According to HISS, a V_N–H complex near the Si3N4/polar GaN interface (5.1 Å into the amorphous Si3N4 from interface 1, the Ga face, (0001), of GaN against Si3N4) (remark: one site in one model; shallow levels aren't counted; the passivant doesn't stay bonded at the defect; includes a wider rearrangement of the stack; its rebonding leaves an atom further out short of a bond; its depth differs with its charge) has a most stable defect charge state with the Fermi energy at the valence-band maximum of GaN of 2 e and a stable charge q at the GaN conduction-band edge Fermi level position of 0.00 e.